First-principles data

Calculations on the reaction O-H* + Hf(NMe2)4 → O-Hf(NMe2)3* + HNMe2 (Hf(NMe2)4 = tetrakis(dimethylamido)hafnium) at a full inhibitor layer of methanesulfonic acid (bound by MeSO3H + OH* → CH3SO3* + H2O; 3.4 per nm²) on amorphous SiO2 with 4.1 OH per nm² (1.45 nm² cell) with rev-vdW-DF2//r²SCAN+rVV10 (remark: not checked against measurements; from a constrained structure, not a true saddle; one patch of a glass that a learned potential made; the slab has a lower form) yield an E_TS − E(separated reactants) of 1.10 eV and an activation barrier from the adsorbed state of 1.83 eV.